Computed values

1. Nb4N3 (I4/mmm), Cd on N's site, the lowest of the inequivalent sites: optB86b-vdW on r2SCAN geometries (remark: not checked against measurements) E_sol(Cd) vs. bulk Cd and N₂ 9.49 eV
2. β-Si3N4 (P63/m), C on Si's site next to Hf on Si's site, charge -3, spin 1/2, about C1 symmetry, nucleus: Si with 4 N at 1.69 to 1.75 Å, 4.06 Å from the atom with the most spin: PBEsol on HSE06 geometries (remark: the isotropic part lacks core polarization) isotropic HFCC of ²⁹Si -25.3 MHz, axial spin-dipolar term b of the ²⁹Si A-tensor (A∥ = a_iso + 2b) -1.38 MHz
3. cyclo[CCHCHCHCHCH](ads) + O(ads) → cyclo[CCCHCHCHCH](ads) + OH(ads) on Ir(100): RPBE//rev-vdW-DF2 (remark: not checked against measurements) energy of reaction with all species adsorbed separately -0.50 eV
4. amorphous InGaZnO_x (In/Ga/Zn molar ratio 1/1/2), O atom (bonded to 1 Ga and 2 Zn; 2.93 Å from the defect) at an O vacancy (charge 0; the missing O was bonded to 2 Ga and 1 Zn; nearest metals Zn at 1.5 Å, Ga at 1.8 Å, Ga at 2.1 Å, Zn at 3.1 Å and Zn at 3.3 Å): LAK on r2SCAN geometries (remark: such values missed their lab check; a learned potential made the glass; includes a lasting rearrangement of the glass) ¹⁷O quadrupole coupling constant (C_Q) 3.77 MHz
5. amorphous indium-zinc oxide (1:5 In:Zn), O atom (bonded to 4 Zn; 3.30 Å from the defect) at an O vacancy holding one H (charge -1; as H on metal; the missing O was bonded to 1 In and 3 Zn; nearest metals Zn at 1.6 Å, Zn at 1.9 Å, In at 2.1 Å, Zn at 2.5 Å and Zn at 3.1 Å): r²SCAN (remark: not checked against measurements; a learned potential made the glass; it may ionize in a larger cell; metals trap two of the electrons, and in HSE06 such forms are almost never as stable as charge +1; without the cell's charged background, about 0.2 eV higher per unit of positive charge; with the core hole its sign may differ) initial-state O 1s binding energy relative to the average for oxygen in the defect-free film -0.52 eV, initial-state O 1s core-level shift (CLS) from the same atom's binding energy in the pristine structure -0.12 eV
6. oxidation of SiH₂(NH₂)-H at its Si-H bond by HO₂⁻ in aqueous solution (cluster model of H-rich nitride or polysilazane), 3 extra explicit H2O, [etchant] = 1 M, multistep oxidation pathway: LC-ωPBE-D3(BJ)/SMD//B3LYP-D4 (remark: this method missed its lab check) G_rel of the reactant complex (RC) at 25 °C, with the infinitely separated reactants set to zero 12.0 kJ mol⁻¹, free energy of intermediate 1 (adduct) at 25 °C with respect to the separated reactants 21.0 kJ mol⁻¹, relative free energy of the second transition structure (H transfer) at 25 °C, with the sum of the isolated reactants set to zero 22.2 kJ mol⁻¹, ΔG of the second intermediate vs. separated reactants (adduct, 25 °C) -21.2 kJ mol⁻¹, free-energy change at 25 °C on going from the isolated reactants to the third transition state (formation of the Si-O bond) 33.7 kJ mol⁻¹, relative Gibbs energy of intermediate 3 (adduct, 25 °C, separated reactants = 0) -3.3 kJ mol⁻¹
7. parallel bilayer MoSi₂N₄ sliding AbBcBbA BcCaCcB → AbBcBbA CaAbAaC (sites lettered from the bottom, anions in capitals), out-of-plane pressure of 8 GPa, stacking labeled bottom to top, anions in uppercase: rev-vdW-DF2 (remark: not checked against measurements; this method probably binds layers somewhat too strongly) sliding barrier ΔE 38.05 meV per unit cell, interlayer slip barrier per unit interface area 5.213 meV/Å²
8. W (Pm-3n), beryllium impurity atoms dissolved: RPBE on r2SCAN geometries (remark: the same calculation in r2SCAN missed its lab check on differences between solutes) equilibrium vacancy-mechanism diffusion activation energy Q, measured from its lowest-energy site 5.81 eV
9. reaction of aqueous OH⁻ with the Si(OH)₃–SbH₂ cluster (Sb-doped Si model) breaking the Si–Sb bond, 3 additional explicit water molecules, 1 M etchant, associative mechanism: ωB97M-V/C-PCM//B3LYP-D4 (remark: this method missed its lab check) G_rel of the reactant complex (RC) at 25 °C, with the infinitely separated reactants set to zero -24.1 kJ mol⁻¹, G_rel of the 1st TS (forming Si–O bond, 25 °C, zero at separated reactants) 29.4 kJ mol⁻¹, free energy of intermediate 1 (adduct) at 25 °C with respect to the separated reactants -14.5 kJ mol⁻¹, relative free energy of the bond-cleaved second intermediate bearing a new group on its center (25 °C, sum of isolated reactants set to zero) -83.9 kJ mol⁻¹, ΔG‡ for H transfer via TS3 measured from the separated reactants at 25 °C -46.2 kJ mol⁻¹, ΔG of the product complex vs. separated reactants (25 °C) -84.2 kJ mol⁻¹
10. amorphous InGaZnO_x (In/Ga/Zn molar ratio 1/3/2), O atom (bonded to 2 Ga and 2 Zn; 3.36 Å from the defect) at an O vacancy (charge +2; the missing O was bonded to 3 Ga and 1 Zn; nearest metals Ga at 2.1 Å, Ga at 2.3 Å, Ga at 2.3 Å, Zn at 2.4 Å and Ga at 3.0 Å): HSE06 on r2SCAN geometries (remark: such values missed their lab check; a learned potential made the glass) ¹⁷O quadrupole coupling constant (C_Q) 0.78 MHz
11. ferroelectric LiTaO₃ (R3c), iron interstitial (Feᵢ), using elemental reference phases for the atomic chemical potentials: r2SCAN with HSE06 band edges (remark: a lower state may be missing; the guest may have taken a host atom's site; not checked against measurements) defect formation energy at mid-gap -0.86 eV, stable charge state q at midgap EF 3 e
12. amorphous gallium-zinc oxide (5:1 Ga:Zn), O atom (bonded to 2 Ga and 1 Zn at 1.82 to 2.05 Å), defect-free, melt-quenched sample 4: r2SCAN with semicore states (remark: such values missed their lab check; a learned potential made the glass) ¹⁷O quadrupole coupling constant (C_Q) 5.58 MHz
13. hydroxylated (101) face of α-cristobalite SiO₂ with 4.9 OH nm⁻² present as single silanols, band of the O-H stretch of hydrogen-bonded OH bonded to Ge (the higher in wavenumber of 2 such; one mode per cell) at the reacting site after the step Ge-O-H* + Hf(NMe2)4 → Ge-O-Hf(NMe2)3* + HNMe2 (earlier: GeCl4 binds at O-H and loses Cl as HCl, then H2O replaces the grafted group's Cl with OH, releasing HCl (three times)), cell area 1.6 nm²: rev-vdW-DF2 (remark: the product may have lower forms) mean bond distance of the stretching bonds 0.996 angstrom
14. BN (F-43m), B PKA, PKA coordinated by 4 N, 184-atom supercell, 0 K, recoil direction [-1 0.15 0.55], 46° from the direction to a bonded neighbor, impact parameter 0.7 Å with the N atom 2.9 Å ahead, single trajectory, PKA energy 97.2 eV: r2SCAN molecular dynamics t(E_pot,max) 36.2 fs, distance of the primary knock-on atom (PKA) from its initial position when the potential energy is highest 3.83 angstrom, d_min(B–B) reached in the cell 1.05 angstrom, minimum B–N pair separation r_min attained in the simulation box 0.78 angstrom, d_min(N–N) reached in the cell 1.05 angstrom
15. HF-mediated In–As bond scission in the InAs model cluster In(OH)₂(H₂O)-AsH₂ in water, 6 additional explicit waters, etchant concentration 1 mol L⁻¹, via initial coordination of the entering ligand to the metal, not the lowest route located: PBE0-D3(BJ)/SMD//B3LYP-D4 (remark: this method missed its lab check; rough, as a constrained structure stands in for a saddle; the metal has fewer neighbors than in many solids, so may react far more easily than its film; the metal may hold too few waters; ωB97M-V's barriers on metals are below measured ones) Gibbs free energy barrier at 25 °C (largest rise from the reactants or any preceding minimum) 82.6 kJ mol⁻¹
16. clean Rh(111), ordered monolayer of the phosphonic acid C11H25O3P (R-PO(OH)2 → RPO3H* + ½ H2, R = undecyl), molecular coverage 3.22 nm⁻², 1 per periodic cell: r2SCAN+rVV10 on rev-vdW-DF2 geometries (remark: this kind of calculation missed its lab check; such changes were mostly too negative) overlayer-induced change in work function ΔW -1.25 eV
17. gas-phase reaction Al(CH3)I2 → AlI + CH3I: transition-state theory on ωB97M(2)//PBE0-D3(BJ) with Lindemann falloff (remark: the same calculation in ωB97M-V missed its lab check on main-group rates; the program warned about an electronic state) log10 of the first-order rate constant in s⁻¹ at 300 °C under 100 Pa of N₂ -22.4
18. second intermediate in the aqueous cleavage of the Si-O bond of Si(NH2)3-OSiH3 (a cluster model of silicon oxynitride) by H3PO4 with H3O⁺, 3 further explicit waters, etchant at 1 mol/L, its parts already together, associative path; at this point: adduct: B3LYP-D4/C-PCM length of the Si–O bond to the leaving group 1.613 angstrom
19. freestanding (10-10)-oriented film of wurtzite GaN (P63mc, 6 cation layers thick), unpassivated slab, 2×1 in-plane supercell, 1 Al in place of Ga per 33 Å², dopants mid-slab: r2SCAN+rVV10 (remark: not checked against measurements) solution energy (taking up wurtzite AlN and giving off wurtzite GaN) 0.036 eV per Al, vacuum-level step change abs(ΔE_vac(doped) − ΔE_vac(undoped)) 0.01 eV
20. amorphous indium-zinc oxide (1:2 In:Zn), O atom (neighbours Zn at 1.94 Å (which has 4 O), Zn at 2.05 Å (5 O), In at 2.18 Å (5 O), In at 2.24 Å (6 O)), quenched, defect-free, sample ID 5, 1 eV broadening applied, energy calibrant: measured ZnO peak: LAK with a full core hole on r2SCAN geometries (remark: not checked against measurements; a learned potential made the glass) O K-edge absorption intensity at the top of peak 1 of 3 (as a cross section) 1.02 Mb, σ_peak (O K-edge, 2nd of 3 peaks) 0.90 Mb, O K-edge XANES intensity at the top of peak 3 of 3 (as a cross section) 0.33 Mb
21. amorphous InGaZnO_x (In/Ga/Zn molar ratio 2/1/3), O atom (bonded to 2 In and 2 Zn; 3.77 Å from the defect) at interstitial H (charge +1; as a hydroxyl; nearest metals Ga at 2.4 Å, In at 2.5 Å, Zn at 2.6 Å, Zn at 2.7 Å and In at 3.2 Å): r²SCAN (remark: such values missed their lab check; a learned potential made the glass; includes a lasting rearrangement of the glass) ¹⁷O quadrupole coupling constant (C_Q) -3.34 MHz, EFG asymmetry parameter η 0.61
22. polar orthorhombic (Pca21) Hf0.5Zr0.5O2 with Ho on 12.5% of the cation sites and compensating vacancies on 3.12% of the O sites, stress-free, one quasi-random Hf14Zr14Ho4O62 cell: HSE (remark: not checked against measurements) average ion-clamped dielectric constant ε∞ 4.42
23. TaB2 (P6/mmm), Y migration by the vacancy mechanism, on Ta's site, paired with a vacancy of Ta: optB86b-vdW on r2SCAN geometries (remark: the same calculation in r2SCAN missed its lab check) activation energy for diffusion with a frozen-in vacancy concentration 6.16 eV
24. amorphous Al₂O₃ sandwiched between TaN(001) electrodes with 4.8 additional O atoms/nm², Ta atom (bonded to 1 O at 2.03 Å and 4 N at 2.15 to 2.27 Å; 2.3 Å from the defect's centre; in the electrode's outer plane) at an N vacancy (in the electrode's outer plane) in a stack: PBEsol ΔSCF on r2SCAN geometries (remark: atoms' shifts narrowly missed their lab check; one small model of the interface; the stack has a lower, rebuilt form) Ta 4f binding energy relative to gas-phase TaF₅ (solid referenced to the Fermi level, gas to the vacuum level) -11.54 eV, Ta 4f core-level shift (CLS) referenced to the mean binding energy within the electrode in the absence of the defect -0.26 eV, initial-state contribution to the Ta 4f core-level shift relative to the mean line position inside the electrode without the defect -0.24 eV, final-state shift ΔE_final(Ta 4f) from the defect-free electrode-interior average -0.02 eV